Computed values

HSE06 hybrid DFT run on Be3Cd2Se4S in P1 finished: theoretical smallest direct band-gap energy Eg,dir = 3.26 eV, theoretical fundamental gap including spin–orbit effects = 3.15 eV